Simulation summary

With r²SCAN, we obtain for orthorhombic ordered Ba0.25Sr0.75TiO3 [Amm2] an effective mass of electrons of 0.63 m₀.
With DFT-LDA, we obtain for trigonal ordered HfSnS3.5Se0.5 [P3m1] an effective mass of electrons of 0.49 m₀.
With optB86b-vdW, we obtain for rhombohedral GeTeF6 [R-3] an effective mass of electrons of 0.34 m₀.
Calculations on orthorhombic CuAsS [Pbcn] with GGA-PBEsol (remark: doubtful: the gap is so narrow that the bands may be inverted) yield an effective mass of electrons of 0.36 m₀.
Calculations on trigonal GeSi5 [P-3m1] (+1% [0001] uniaxial strain) with GGA-PBEsol (remark: doubtful: the gap is so narrow that the bands may be inverted) yield an effective mass of electrons of 0.26 m₀.
With HSE, we obtain for monoclinic CdZrSi2O7 [C2] (-4.5% strain along the [100] axis, no transverse cell relaxation) an effective mass of electrons of 0.56 m₀.
With GGA-PBEsol, we obtain for orthorhombic Ca3CdO4 [Pmmm] an effective mass of electrons of 0.34 m₀.
With GGA-PBEsol, we obtain for orthorhombic Cs2PdSe2 [Immm] (remark: doubtful) an effective mass of electrons of 0.94 m₀.
Calculations on Ba2SrMoO6 [Fm-3m] with MS-PBEl yield an effective mass of electrons of 0.86 m₀.
With rVV10, we obtain for C4H5ClN2O4 [P21/c] (at 1.5 GPa) (remark: doubtful: the result may have an error that comes from the set-up or the analysis) an effective mass of electrons of 4.02 m₀.
Calculations on rhombohedral Rb2PbSe2O8 [R-3m] with GGA-PBEsol yield an effective mass of electrons of 0.62 m₀.
Calculations on Sr2ZrO2Se2 [I4/mmm] with GGA-PBEsol (remark: doubtful) yield an effective mass of electrons of 0.51 m₀.
Calculations on orthorhombic C2N2S2Se [Pnma] (P = 0.5 GPa) with N12 yield an effective mass of electrons of 0.79 m₀.
With r2SCAN+D3(BJ), we obtain for monoclinic AuCl3 [P2_1/c] ((001) in-plane biaxial strain of +2%) an effective mass of electrons of 2.07 m₀.
Calculations on α-quartz GeO2 [P3121] with r²SCAN yield an effective mass of electrons of 0.41 m₀.
Calculations on monoclinic Si2C3 [C2/m] (+1% [100] uniaxial strain) with PBEsol+D3(BJ) yield an effective mass of electrons of 0.57 m₀.
With r²SCAN, we obtain for trigonal CsTlSnF6 [P312] (remark: doubtful) an effective mass of electrons of 1.08 m₀.
Calculations on orthorhombic SrCaGeO4 [Cmcm] with HSE yield an effective mass of electrons of 0.40 m₀.
Calculations on rhombohedral Sc2Y2GaN5 [R-3m] with GGA-PBEsol (remark: doubtful: the gap is so narrow that the bands may be inverted) yield an effective mass of electrons of 0.25 m₀.
With DFT-LDA, we obtain for trigonal Ga2Al4P3As3 [P3m1] an effective mass of electrons of 0.29 m₀.
With r2SCAN+rVV10, we obtain for triclinic C18H14O2Se2 [P-1] (keeping the C18H14O2S2 lattice) an effective mass of electrons of 1.14 m₀.
With optB88-vdW, we obtain for C12H12S4 [P21/c] (at 3 GPa) an effective mass of electrons of 6.65 m₀.
With HSE06+D3, we obtain for tetragonal CSe2 [P4_2/mnm] (P = 2 GPa) an effective mass of electrons of 0.70 m₀.
Calculations on monoclinic NaSnF2Br [P2_1/m] with HSE yield an effective mass of electrons of 0.64 m₀.
Calculations on rhombohedral MgLa2TiO6 [R-3] with r²SCAN yield an effective mass of electrons of 2.32 m₀.
Calculations on TlIn4I5 [R-3m] with GGA-PBEsol (remark: doubtful) yield an effective mass of electrons of 0.24 m₀.
With HSE06+D3, we obtain for orthorhombic SO2 [Aea2] (P = 1 GPa) an effective mass of electrons of 2.28 m₀.
With GGA-PBEsol, we obtain for tetragonal Na2ZnSiSe4 [I-4] (P = 2 GPa) an effective mass of electrons of 0.20 m₀.
With MS-PBEl, we obtain for Se3Te2 [Cc] an effective mass of electrons of 0.41 m₀.
Calculations on rhombohedral LaCr2AlO6 [R3] with r2SCAN+rVV10 (remark: not the ground state; doubtful) yield an effective mass of electrons of 1.57 m₀.
With rev-vdW-DF2, we obtain for monoclinic ordered WTe0.75Se1.25 [Cm] (remark: doubtful) an effective mass of electrons of 0.48 m₀.
Calculations on Ag4CuAuTa2Te8 [I-4m2] with GGA-PBEsol (remark: doubtful) yield an effective mass of electrons of 1.03 m₀.